DFT results

- amorphous ternary oxide containing gallium and zinc in a mole ratio of 1 to 5, O atom (bonded to 4 Zn at 1.93 to 2.08 Å), quenched, defect-free, sample ID 6: HSE06 on r2SCAN geometries (remark: such values missed their lab check; a learned potential made the glass) ¹⁷O quadrupole coupling constant (C_Q) -1.96 MHz
- amorphous In-Ga-Zn oxide (In:Ga:Zn = 4:1:1), O atom (bonded to 3 In and 1 Ga at 1.88 to 2.61 Å), defect-free, quenched sample 6: r²SCAN (remark: such values missed their lab check; a learned potential made the glass; the sign means little, as η is near 1) ¹⁷O quadrupole coupling constant (C_Q) 2.02 MHz, EFG tensor asymmetry 0.95
- a-In–Ga–Zn–O with cation ratio In:Ga:Zn = 2:3:1, O atom (bonded to 1 In, 1 Ga and 1 Zn at 1.83 to 2.11 Å), quenched, defect-free, sample ID 3: HSE06 on r2SCAN geometries (remark: such values missed their lab check; a learned potential made the glass) ¹⁷O quadrupole coupling constant (C_Q) 5.29 MHz
- amorphous ternary oxide containing gallium and zinc in a mole ratio of 5 to 1, O atom (bonded to 3 Ga; 3.03 Å from the defect) at an O vacancy holding one H (charge -1; as H on metal; the missing O was bonded to 3 Ga; nearest metals Ga at 1.5 Å, Ga at 1.5 Å, Ga at 1.8 Å, Ga at 3.3 Å and Ga at 3.5 Å): r²SCAN (remark: such values missed their lab check; a learned potential made the glass; metals trap two of the electrons) ¹⁷O quadrupole coupling constant (C_Q) 3.80 MHz, EFG tensor asymmetry 0.20
- amorphous ternary oxide containing indium and gallium in a mole ratio of 2 to 1, O atom (bonded to 4 In at 2.11 to 2.53 Å), quenched, defect-free, sample ID 4: HSE06 on r2SCAN geometries (remark: such values missed their lab check; a learned potential made the glass) ¹⁷O quadrupole coupling constant (C_Q) 2.90 MHz
- amorphous ternary oxide containing indium and gallium in a mole ratio of 1 to 2, O atom (bonded to 1 In and 3 Ga; 3.03 Å from the defect) at interstitial H (charge +1; as a hydroxyl; nearest metals Ga at 2.5 Å, In at 2.9 Å, In at 2.9 Å, Ga at 3.0 Å and Ga at 3.2 Å): r²SCAN (remark: such values missed their lab check; a learned potential made the glass; the structure isn't a minimum in HSE06) ¹⁷O quadrupole coupling constant (C_Q) -1.62 MHz, EFG tensor asymmetry 0.73
- amorphous Ga2O3, O atom (bonded to 3 Ga; 3.36 Å from the defect) at interstitial H (charge -1; as a hydroxyl; nearest metals Ga at 2.4 Å, Ga at 2.6 Å, Ga at 3.0 Å, Ga at 3.4 Å and Ga at 3.4 Å): HSE06 on r2SCAN geometries (remark: such values missed their lab check; a learned potential made the glass; metals trap two of the electrons; includes a lasting rearrangement of the glass) ¹⁷O quadrupole coupling constant (C_Q) 5.21 MHz
- amorphous In-Ga oxide (In:Ga = 1:5), O atom (bonded to 1 In and 3 Ga; 3.78 Å from the defect) at interstitial H (charge +1; as a hydroxyl; nearest metals Ga at 2.3 Å, In at 2.4 Å, Ga at 2.5 Å, In at 2.7 Å and Ga at 2.8 Å): LAK on r2SCAN geometries (remark: such values missed their lab check; a learned potential made the glass; the sign means little, as η is near 1) ¹⁷O quadrupole coupling constant (C_Q) 2.37 MHz
- a-In–Ga–Zn–O with cation ratio In:Ga:Zn = 5:1:6, O atom (bonded to 1 In and 3 Zn at 1.96 to 2.25 Å), quenched, defect-free, sample ID 5: HSE06 on r2SCAN geometries (remark: such values missed their lab check; a learned potential made the glass) ¹⁷O quadrupole coupling constant (C_Q) -2.82 MHz
- amorphous ternary oxide containing gallium and zinc in a mole ratio of 2 to 1, O atom (bonded to 2 Ga and 1 Zn; 3.56 Å from the defect) at an O vacancy holding two H (charge 0; as two H on metals; the missing O was bonded to 2 Ga and 2 Zn; nearest metals Zn at 1.7 Å, Ga at 2.0 Å, Ga at 2.2 Å, Zn at 2.4 Å and Zn at 3.5 Å): LAK on r2SCAN geometries (remark: such values missed their lab check; a learned potential made the glass) ¹⁷O quadrupole coupling constant (C_Q) 5.23 MHz
- amorphous ternary oxide containing indium and gallium in a mole ratio of 1 to 1, O atom (of a hydroxyl; neighbours Ga at 1.87 Å (which has 4 O), Ga at 1.88 Å (4 O); H at 1.014 Å; 1.01 Å from the defect) at interstitial H (charge +1; as a hydroxyl; nearest metals Ga at 2.3 Å, Ga at 2.4 Å, Ga at 2.7 Å, Ga at 2.8 Å and In at 2.9 Å): r²SCAN (remark: such values missed their lab check; a learned potential made the glass) ¹⁷O quadrupole coupling constant (C_Q) 6.80 MHz, EFG tensor asymmetry 0.18
- amorphous ternary oxide containing indium and zinc in a mole ratio of 1 to 2, O atom (bonded to 1 In and 3 Zn; 3.30 Å from the defect) at an O vacancy (charge +2; the missing O was bonded to 2 In and 2 Zn; nearest metals Zn at 1.9 Å, In at 1.9 Å, Zn at 2.0 Å, In at 2.5 Å and Zn at 3.0 Å): HSE06 on r2SCAN geometries (remark: such values missed their lab check; a learned potential made the glass) ¹⁷O quadrupole coupling constant (C_Q) 2.23 MHz
- a-In–Ga–Zn–O with cation ratio In:Ga:Zn = 2:1:2, O atom (bonded to 2 In, 1 Ga and 1 Zn; 3.80 Å from the defect) at an O vacancy with one H 2.9 Å away (charge -1; as H on metal; the missing O was bonded to 2 Ga and 1 Zn; the metals nearest to the vacant site are In at 2.1 Å, In at 2.1 Å, Zn at 2.2 Å, Zn at 3.3 Å and Ga at 3.4 Å): r²SCAN (remark: such values missed their lab check; a learned potential made the glass; it may ionize in a larger cell; metals trap two of the electrons, and in HSE06 such forms are almost never as stable as charge +1; includes a lasting rearrangement of the glass) ¹⁷O quadrupole coupling constant (C_Q) -1.17 MHz, EFG tensor asymmetry 0.62
- amorphous In-Ga-Zn oxide (In:Ga:Zn = 1:3:2), O atom (bonded to 2 Ga and 1 Zn; 2.85 Å from the defect) at interstitial H (charge -1; as H on metal; nearest metals Ga at 1.6 Å, Zn at 2.3 Å, Zn at 2.4 Å, Ga at 2.7 Å and Zn at 3.1 Å): LAK on r2SCAN geometries (remark: such values missed their lab check; a learned potential made the glass; usually not the lowest form at this charge; the sign means little, as η is near 1) ¹⁷O quadrupole coupling constant (C_Q) -3.92 MHz
- amorphous ternary oxide containing gallium and zinc in a mole ratio of 1 to 1, O atom (bonded to 2 Ga and 2 Zn at 1.86 to 2.10 Å), quenched, defect-free, sample ID 7: r²SCAN (remark: such values missed their lab check; a learned potential made the glass; the sign means little, as η is near 1) ¹⁷O quadrupole coupling constant (C_Q) -2.23 MHz, EFG tensor asymmetry 0.97
- a-In–Ga–Zn–O with cation ratio In:Ga:Zn = 10:1:1, O atom (bonded to 2 In, 1 Ga and 1 Zn; 3.17 Å from the defect) at interstitial H (charge +1; as a hydroxyl; nearest metals Zn at 2.5 Å, In at 2.8 Å, In at 2.9 Å, In at 3.0 Å and In at 3.0 Å): HSE06 on r2SCAN geometries (remark: such values missed their lab check; a learned potential made the glass; the structure isn't a minimum in HSE06; includes a lasting rearrangement of the glass) ¹⁷O quadrupole coupling constant (C_Q) 2.86 MHz
- a-In–Ga–Zn–O with cation ratio In:Ga:Zn = 3:2:1, O atom (bonded to 1 In and 2 Ga; 2.74 Å from the defect) at an O vacancy holding one H (charge +1; as H on metal; the missing O was bonded to 2 In and 2 Ga; nearest metals Ga at 1.8 Å, Ga at 2.1 Å, In at 2.5 Å, In at 2.6 Å and In at 3.6 Å): LAK on r2SCAN geometries (remark: such values missed their lab check; a learned potential made the glass) ¹⁷O quadrupole coupling constant (C_Q) 4.81 MHz
- amorphous In-Zn oxide (In:Zn = 2:1), O atom (bonded to 4 In at 2.11 to 2.26 Å), defect-free, quenched sample 5: r²SCAN (remark: such values missed their lab check; a learned potential made the glass) ¹⁷O quadrupole coupling constant (C_Q) 1.45 MHz, EFG tensor asymmetry 0.86
- amorphous In-Ga-Zn oxide (In:Ga:Zn = 1:4:1), O atom (bonded to 1 In and 2 Ga; 3.45 Å from the defect) at interstitial H (charge +1; as a hydroxyl; nearest metals Ga at 2.4 Å, Ga at 2.4 Å, Ga at 2.7 Å, In at 3.1 Å and Ga at 3.1 Å): HSE06 on r2SCAN geometries (remark: such values missed their lab check; a learned potential made the glass) ¹⁷O quadrupole coupling constant (C_Q) 5.73 MHz
- a-In–Ga–Zn–O with cation ratio In:Ga:Zn = 1:3:6, O atom (bonded to 1 In and 2 Ga at 1.86 to 2.09 Å), quenched, defect-free, sample ID 7: r²SCAN (remark: such values missed their lab check; a learned potential made the glass) ¹⁷O quadrupole coupling constant (C_Q) 5.71 MHz, EFG tensor asymmetry 0.33
- amorphous ternary oxide containing indium and zinc in a mole ratio of 1 to 3, O atom (bonded to 1 In and 3 Zn; 3.99 Å from the defect) at an O vacancy with one H 3.4 Å away (charge -1; as H on metal; the missing O was bonded to 3 In and 1 Zn; the metals nearest to the vacant site are In at 1.7 Å, Zn at 2.0 Å, Zn at 2.2 Å, Zn at 2.7 Å and Zn at 3.0 Å): LAK on r2SCAN geometries (remark: such values missed their lab check; a learned potential made the glass; it may ionize in a larger cell; metals trap two of the electrons, and in HSE06 such forms are almost never as stable as charge +1; the sign means little, as η is near 1) ¹⁷O quadrupole coupling constant (C_Q) -1.26 MHz
- amorphous ternary oxide containing gallium and zinc in a mole ratio of 1 to 2, O atom (bonded to 2 Ga and 2 Zn at 1.83 to 2.14 Å), quenched, defect-free, sample ID 5: HSE06 on r2SCAN geometries (remark: such values missed their lab check; a learned potential made the glass; the sign means little, as η is near 1) ¹⁷O quadrupole coupling constant (C_Q) 1.89 MHz
- amorphous ternary oxide containing indium and zinc in a mole ratio of 1 to 5, O atom (bonded to 1 In and 3 Zn; 2.81 Å from the defect) at interstitial H (charge -1; as H on metal; nearest metals Zn at 1.7 Å, Zn at 1.7 Å, Zn at 1.7 Å, Zn at 3.3 Å and Zn at 3.4 Å): LAK on r2SCAN geometries (remark: such values missed their lab check; a learned potential made the glass; usually not the lowest form at this charge) ¹⁷O quadrupole coupling constant (C_Q) 2.00 MHz
- a-In–Ga–Zn–O with cation ratio In:Ga:Zn = 2:1:1, O atom (bonded to 2 In, 1 Ga and 1 Zn; 3.98 Å from the defect) at an O vacancy holding one H (charge +1; as H on metal; the missing O was bonded to 1 In and 2 Ga; nearest metals Ga at 1.7 Å, Ga at 2.2 Å, In at 2.3 Å, In at 3.0 Å and Zn at 3.4 Å): HSE06 on r2SCAN geometries (remark: such values missed their lab check; a learned potential made the glass) ¹⁷O quadrupole coupling constant (C_Q) -3.62 MHz